DFT results

According to r²SCAN+U, Er8Mn3Mo5O28 (space group C2) has a density of 7.59 g/cm³ and an energy above competing phases of 10 meV/atom.
At the r²SCAN+U level, monoclinic Mg<sub>2</sub>CO<sub>3</sub>F<sub>2</sub> (space group C2/c) shows a formation energy of -2.87 eV/atom.
According to r²SCAN+rVV10, monoclinic ZrPb<sub>3</sub>O<sub>5</sub> (space group P2<sub>1</sub>/c) has a density of 8.28 g/cm³, an energy above competing phases of 51 meV/atom and a cohesive energy of 5.35 eV/atom.
At the HSE06 hybrid DFT level, cubic Re<sub>2</sub>Nb<sub>2</sub>Ba<sub>3</sub>O<sub>12</sub> (space group Pn-3m) shows a volume of 13.5 Å³/atom.